* ZrAu₃ (space group Pmmn): r2SCAN meta-GGA formation energy -0.55 eV per atom
* SrPd₃B₂ (space group P6/mmm): r2SCAN meta-GGA formation energy -0.33 eV per atom